First-principles data

Formula, Space group, Case, Functional, Remark, Work function [eV]
trigonal Mo-Cr compound Mo2Cr, #164, "(0001)-oriented surface, 13.2 Å thick film", DFT-PBEsol, -, 3.97
CuGe2As3, Cc, "(010) surface, 5.9 Å film", DFT-PBEsol, doubtful, 4.92